DFT results

Task: estimate the r²SCAN, of the electrons alone, at long wavelengths result for K2PdTe2 (space group Immm, #71).
Answer: optical birefringence 1.415 and refractive index n 2.607

Q: What does r²SCAN, of the electrons alone, at long wavelengths give for WOBr3 (space group Immm, #71)?
A: The optical birefringence is 0.583 and the refractive index n is 2.541.

Q: What does r²SCAN, of the electrons alone give for Mg(ClO2)2 (space group P21/c)?
A: The optical birefringence is 0.253 and the refractive index n is 1.668.

Q: What does r²SCAN, of the electrons alone give for Hg2SCN (space group C2/m, #12)?
A: The optical birefringence is 1.868 and the refractive index n is 2.990.

Task: estimate the HSE06, of the electrons alone, at long wavelengths result for LuTiNbO6 (space group P3, #143).
Answer: optical birefringence 0.274 and refractive index n 2.104

Q: What does HSE06, of the electrons alone, at long wavelengths give for Sc(CN2)F (space group P4/mbm, #127)?
A: The optical birefringence is 0.376 and the refractive index n is 1.798.

Q: What does HSE06, of the electrons alone, at long wavelengths give for KLaO2 (space group R-3m, #166)?
A: The optical birefringence is 0.169 and the refractive index n is 1.815.

Task: estimate the r²SCAN, of the electrons alone, at long wavelengths result for RbB2F7 (space group Cm).
Answer: optical birefringence 0.014 and refractive index n 1.345

Task: estimate the r²SCAN, of the electrons alone, at long wavelengths result for BiHg4Se2Cl5 (space group P2_1/c, #14).
Answer: optical birefringence 0.243 and refractive index n 2.282

Q: What does r²SCAN, of the electrons alone, at long wavelengths give for LiBiCl4 (space group P-1)?
A: The optical birefringence is 0.193 and the refractive index n is 2.000.

Q: What does r²SCAN, of the electrons alone, at long wavelengths give for KLaTe2 (space group R-3m, #166)?
A: The optical birefringence is 0.347 and the refractive index n is 2.379.

Q: What does r²SCAN, of the electrons alone give for Ti(SCN)2Cl2 (space group P-1)?
A: The optical birefringence is 0.820 and the refractive index n is 2.124.

Task: estimate the r²SCAN, of the electrons alone result for Ba2CaCl6 (space group Immm, #71).
Answer: optical birefringence 0.006 and refractive index n 1.692

Task: estimate the r²SCAN, of the electrons alone, at long wavelengths result for SbS2 (space group C2/m, #12).
Answer: optical birefringence 1.033 and refractive index n 2.880

Q: What does r²SCAN, of the electrons alone give for Li3ICl6 (space group P-1)?
A: The optical birefringence is 0.382 and the refractive index n is 1.788.

Task: estimate the r²SCAN, of the electrons alone, at long wavelengths result for half-Heusler LiZnP.
Answer: optical birefringence 0.000